DFT results

Compound & Case & Method & Remark & Mean F-C ICOHP (added F bonded to 1 C) [eV] & Mean F-C bond order ICOBI (added F bonded to 1 C) \\
\hline
initially bare diamond(100), with symmetric dimers (2×1), after adsorbing 1.0 HF per nm² & simulation cell with a 1.01 nm² cross-section parallel to the surface & r2SCAN+rVV10 & from a provisional projection; r2SCAN+rVV10's magnetism here may be an artefact & -12.04 & 0.88 \\